Computed values

Calculations on Pd6CuBi (space group P4/mmm, tetragonal) with r2SCAN yield a density of states within about 0.4 eV of the Fermi level of 0.841 states/eV per atom. Calculations on a neutral Pb vacancy (4-fold site) in PtPb3Bi (space group P42/mnm) (40-atom cell) with PBEsol yield a density of states within about 0.4 eV of the Fermi level of 0.438 states/eV per atom. With MS-B86bl, we obtain for PtAg5 (space group P4/mmm, tetragonal) a density of states within about 0.4 eV of the Fermi level of 0.388 states/eV per atom. Calculations on Nb3S4 (space group P63/m) with SG4 yield a density of states within about 0.4 eV of the Fermi level of 0.441 states/eV per atom.